Formula & Space group & Theory & Remark & Result \\
\hline
monoclinic PtPdTe₄ & No. 12 & DFT-PBEsol & - & density of states within about 0.2 eV of the Fermi level 0.454 states/eV per atom \\
monoclinic ordered In₀.₅Ga₀.₅As & No. 8 & DFT-PBE & - & formation energy -0.28 eV/atom \\
LaYO3 & P3m1 & DFT-PBEsol & doubtful & hole mass (harmonic mean over directions) 1.121 m_e \\
Ga4SeS3 & P3m1 & PBEsol+D3 & - & hole mass (harmonic mean over directions) 0.320 m_e \\